Simulation summary

Task: estimate the DFT-PBEsol result for LiLu2O6Os (space group P2_1/c, monoclinic).
Answer: ⟨dNN⟩ (Lu site, 8-fold coordination) 2.383 Å